{"compound": "Ba2TiSnO6", "space_group": "P4/mmm", "system": "+4.5% uniaxial strain along [110], other dimensions held", "method": "PBE", "CBM effective mass [m0]": 0.28}
{"compound": "SnGe2SiO8", "space_group": "Pmmm, orthorhombic", "system": "+2% [010] uniaxial strain", "method": "rigid-ion Morse (force field)", "average volume per atom [Å^3/atom]": 9.8}